| formula | symmetry | system | theory | remark | result |
|---|---|---|---|---|---|
| Pb2HfZrO6 | Fm-3m, cubic | - | r2SCAN | - | electron effective mass 0.29 m_0 |
| CrAsBr | P-6m2 | on the lattice of MoAsBr | PBEsol | - | electronic density of states near the Fermi level (within about 0.2 eV) 1.014 states/eV per atom; DOS spin polarization near EF 1.64 %; largest single-site spin moment (m_max) 3.072 μ_B |
| PbAl2TiO6 | P4/mmm, tetragonal | P = 2.5 GPa | mBJ | - | theoretical E_gap 0.87 eV |
| WTeO6 | P4mm | - | PBE | doubtful | harmonic average of the effective mass of holes over crystal directions 1.499 m_0 |